When ordered AgPtAl0.5Ga0.5 (Pm, no. 6) is calculated with HSE06 hybrid DFT, the calculated bandgap is 0.0 eV. We ran vdW-DF3-opt2 on CrB-type SrGe(001) surface (Cmcm, no. 63) (6.2 Å film) and found that its calculated bandgap is 0.0 eV.